When Co4CuAgAl2 (space group Cmmm) is calculated with WC (remark: doubtful: it includes the strain energy of another functional's geometry), the energy relative to the composition-weighted average of Co2CuAl and Co2AgAl in their I4/mmm forms is 8.492 meV/atom.